Calculated properties

compound & case & theory & remark & result \\
\hline
a-Se$_{0.62}$Ga$_{0.26}$Ge$_{0.12}$ & - & r2SCAN+rVV10 & a learned potential made the glass; this method failed its lab check; its conductivities tend to be low & AF thermal conductivity at 600 K 0.195 W/mK \\
amorphous silicon magnesium oxynitride (Mg/(Si+Mg) = 0.14, N/(N+O) = 0.2) & - & r2SCAN+rVV10 & a learned potential made the glass; this method failed its lab check; its conductivities tend to be low & AF thermal conductivity at 600 K 1.26 W/mK \\
a-O-Hf-Si-N (18.2 at.% Hf, 18.2 at.% Si and 18.2 at.% N, balance O) & C dopant on an O site (CO), site-averaged & HSE06 & this method failed its lab check in oxides; a learned potential made the glass & charge-state transition level (+2/+1) referenced to the VBM 1.90 eV; charge-state transition level (+2/+1) under the CBM 2.48 eV; charge-state transition level (+1/0) referenced to the VBM 2.09 eV; charge-state transition level (+1/0) under the CBM 2.30 eV; charge-state transition level (0/-1) referenced to the VBM 2.14 eV; charge-state transition level (0/-1) under the CBM 2.25 eV \\
amorphous Al65Nb35 oxide & - & r2SCAN with HSE06's shift & a learned potential made the glass & calculated Tauc-plot optical bandgap 4.237 eV; index of refraction at 633 nm 1.937 \\